Co substituting for Si at the asymmetric 61.9° grain boundary (1 -5 5)/(-7 -1 1) (Σ17) in fluorite CoSi2, lowest arrangement found, 7.93 antisite atoms per nm² / DFT-r2SCAN (remark: not checked against measurements; a lower structure may exist) / segregation energy from a substitutional site in bulk CoSi2 (negative if bound) (mean per antisite atom): -1.19 eV